Simulation summary

| crystal | space group | case | theory | remark | result |
|---|---|---|---|---|---|
| Y2Ta2C3 | P-1 | neutral Y-on-Ta antisite, 35-atom cell, from the pure elements | HSE06 | doubtful: it includes the strain energy of another functional's geometry | E<sub>f</sub> 1.15 eV |
| CoPS | P21/c | - | r²SCAN | - | formation energy per atom -0.63 eV per atom |
| YPo (10-10) | No. 225 | 3.8 Å thick | PET-MAD-S 1.6 (machine-learned potential) | - | surface energy 0.58 J m⁻² |
| Y<sub>6</sub>GaTe<sub>5</sub> (0 1 0) | No. 12 | 19.2 Å thick | r²SCAN+D3(BJ)-ATM | - | DOS within ~0.2 eV of E<sub>F</sub> 0.515 states/eV per atom |